First-principles data

## monoclinic Y2SnSe4 (C2/m)
r2SCAN+rVV10 shifted to the HSE06 gap results
refractive index (589 nm, 31° from c): 3.33
RI at 589 nm (along b): 3.43
refractive index for 589 nm light polarised at an angle of 56° to the a-axis: 3.50

## tetragonal KLi4TlBi2 (P4/mmm)
r2SCAN shifted to the HSE06 gap results
refractive index at 589 nm (E ⊥ c): 2.19
refractive index n in the crystallographic c direction at λ = 589 nm: 2.71

## monoclinic KLa(NH2)4 (C2/c)
r2SCAN shifted to the HSE06 gap results
refractive index for 589 nm light polarised at an angle of 50° to the a-axis: 1.66
refractive index (589 nm, 18° from c): 1.69
RI at 589 nm (along b): 1.70

## triclinic RaGa2GeS6 (P1)
r2SCAN shifted to the HSE06 gap results
n(589 nm) at 30° from the b axis: 2.38
refractive index for 589 nm light polarised at an angle of 33° to the a-axis: 2.38
refractive index for 589 nm light polarised at an angle of 57° to the a-axis: 2.43